{"compound": "NaIrO3", "space_group": "Cmcm", "method": "r2SCAN", "density [g/cm³]": 7.84, "energy above competing phases [meV/atom]": -7, "cohesive energy [eV/atom]": 4.53, "states at Fermi level [per eV per atom]": 0.47}
{"compound": "InZnGeAs3", "space_group": "I-42d", "method": "r2SCAN+rVV10", "density [g/cm³]": 5.47, "energy above competing phases [meV/atom]": 26, "cohesive energy [eV/atom]": 3.17}
{"compound": "Bi3Pt2Ca3", "space_group": "Cmcm", "method": "r2SCAN", "density [g/cm³]": 9.02, "energy above competing phases [meV/atom]": 35, "cohesive energy [eV/atom]": 3.91, "states at Fermi level [per eV per atom]": 0.31}
{"compound": "In2SiS3", "space_group": "P-1", "method": "r2SCAN+rVV10", "density [g/cm³]": 3.91, "energy above competing phases [meV/atom]": 90, "cohesive energy [eV/atom]": 3.79}
{"compound": "PbAl7Cu24", "space_group": "Imm2", "method": "LDA", "density [g/cm³]": 8.40, "energy above competing phases [meV/atom]": 45, "states at Fermi level [per eV per atom]": 0.30}
{"compound": "filled skutterudite Ru4SrSb12", "method": "r2SCAN", "density [g/cm³]": 7.92, "energy above competing phases [meV/atom]": -17, "cohesive energy [eV/atom]": 3.75, "states at Fermi level [per eV per atom]": 0.43}
{"compound": "Y2SiP", "space_group": "Cmcm", "method": "r2SCAN", "density [g/cm³]": 4.37, "energy above competing phases [meV/atom]": 19, "cohesive energy [eV/atom]": 5.44, "states at Fermi level [per eV per atom]": 0.29}
{"compound": "Ag3MnI6O18", "space_group": "P-1", "method": "r2SCAN", "density [g/cm³]": 5.70, "energy above competing phases [meV/atom]": 10, "cohesive energy [eV/atom]": 2.97}
{"compound": "Cd3LaAs3", "space_group": "Ama2", "method": "r2SCAN", "density [g/cm³]": 6.30, "energy above competing phases [meV/atom]": -15, "cohesive energy [eV/atom]": 2.93}
{"compound": "GaCo4Ti3", "space_group": "R-3m", "method": "PBEsol", "density [g/cm³]": 7.53, "energy above competing phases [meV/atom]": -1, "states at Fermi level [per eV per atom]": 0.62}
{"compound": "L12 TiAl3", "space_group": "Pm-3m", "experimental value": "TiAl3 (I4/mmm): density 3.4 g/cm³", "method": "r2SCAN", "density [g/cm³]": 3.45, "energy above competing phases [meV/atom]": 33, "cohesive energy [eV/atom]": 4.27, "states at Fermi level [per eV per atom]": 0.55}
{"compound": "ZnHgGe2As4", "space_group": "I-4", "method": "r2SCAN+rVV10", "density [g/cm³]": 6.25, "energy above competing phases [meV/atom]": 34, "cohesive energy [eV/atom]": 2.94}
{"compound": "GaTaHfC", "space_group": "P63mc", "method": "r2SCAN", "density [g/cm³]": 12.18, "energy above competing phases [meV/atom]": 14, "cohesive energy [eV/atom]": 6.93, "states at Fermi level [per eV per atom]": 0.25}
{"compound": "ZnCd7Cu16O32", "space_group": "I-4", "method": "r2SCAN+U", "density [g/cm³]": 6.71, "energy above competing phases [meV/atom]": 17}
{"compound": "ZnCd3Te4", "space_group": "P-43m", "method": "r2SCAN+rVV10", "density [g/cm³]": 5.77, "energy above competing phases [meV/atom]": 8, "cohesive energy [eV/atom]": 2.47}
{"compound": "Al3Ca7N2", "space_group": "Cmmm", "method": "r2SCAN", "density [g/cm³]": 2.26, "energy above competing phases [meV/atom]": 27, "cohesive energy [eV/atom]": 3.50, "states at Fermi level [per eV per atom]": 0.46}
{"compound": "Sn2CaF6", "space_group": "P-1", "method": "r2SCAN+rVV10", "density [g/cm³]": 4.52, "energy above competing phases [meV/atom]": -8, "cohesive energy [eV/atom]": 4.67}
{"compound": "VSe2", "space_group": "P63/mmc", "method": "rev-vdW-DF2", "density [g/cm³]": 5.88, "energy above competing phases [meV/atom]": -52, "states at Fermi level [per eV per atom]": 0.60}
{"compound": "CuSiPSe", "space_group": "R3m", "method": "r2SCAN+rVV10", "density [g/cm³]": 4.40, "energy above competing phases [meV/atom]": 51, "cohesive energy [eV/atom]": 4.06, "states at Fermi level [per eV per atom]": 0.11}
{"compound": "InNbNi2", "space_group": "Fm-3m", "method": "r2SCAN", "density [g/cm³]": 9.33, "energy above competing phases [meV/atom]": 51, "cohesive energy [eV/atom]": 4.74, "states at Fermi level [per eV per atom]": 0.54}
{"compound": "Mo16NiMg7O32", "space_group": "C2", "method": "r2SCAN+U", "density [g/cm³]": 5.58, "energy above competing phases [meV/atom]": 14}
{"compound": "In31FeO32", "space_group": "I4mm", "method": "r2SCAN", "density [g/cm³]": 5.91, "energy above competing phases [meV/atom]": 19, "cohesive energy [eV/atom]": 4.18}
{"compound": "L12 ScPt3", "space_group": "Pm-3m", "method": "PBEsol", "density [g/cm³]": 16.96, "energy above competing phases [meV/atom]": -137, "states at Fermi level [per eV per atom]": 0.73}
{"compound": "AlNi6Ge", "space_group": "Fm-3m", "method": "r2SCAN", "density [g/cm³]": 8.53, "energy above competing phases [meV/atom]": 9, "cohesive energy [eV/atom]": 4.75, "states at Fermi level [per eV per atom]": 0.65}
{"compound": "V4SiSe4S4", "space_group": "I-4m2", "method": "r2SCAN+rVV10", "density [g/cm³]": 4.58, "energy above competing phases [meV/atom]": 80, "cohesive energy [eV/atom]": 4.61, "states at Fermi level [per eV per atom]": 0.16}
{"compound": "V2TaC", "space_group": "Cmcm", "method": "r2SCAN", "density [g/cm³]": 10.39, "energy above competing phases [meV/atom]": 56, "cohesive energy [eV/atom]": 6.67, "states at Fermi level [per eV per atom]": 0.36}
{"compound": "CoMoGe", "space_group": "Pnma", "method": "r2SCAN", "density [g/cm³]": 9.49, "energy above competing phases [meV/atom]": 50, "cohesive energy [eV/atom]": 4.81, "states at Fermi level [per eV per atom]": 0.47}
{"compound": "Cd15MgCu32O64", "space_group": "I-4", "method": "r2SCAN+U", "density [g/cm³]": 6.67, "energy above competing phases [meV/atom]": 6}
{"compound": "Ta8TlCs15I48", "space_group": "Cm", "method": "r2SCAN+rVV10", "density [g/cm³]": 5.37, "energy above competing phases [meV/atom]": 3, "cohesive energy [eV/atom]": 3.19}
{"compound": "Pb3InZr5", "space_group": "P63/mcm", "method": "r2SCAN", "density [g/cm³]": 9.59, "energy above competing phases [meV/atom]": -17, "cohesive energy [eV/atom]": 4.77, "states at Fermi level [per eV per atom]": 0.58}
{"compound": "OsMn4V5", "space_group": "P4/mmm", "method": "PBEsol", "density [g/cm³]": 9.33, "energy above competing phases [meV/atom]": 3, "states at Fermi level [per eV per atom]": 0.46}
{"compound": "V10Ge3Si3", "space_group": "Fmm2", "method": "r2SCAN", "density [g/cm³]": 6.35, "energy above competing phases [meV/atom]": 0, "cohesive energy [eV/atom]": 5.06, "states at Fermi level [per eV per atom]": 0.48}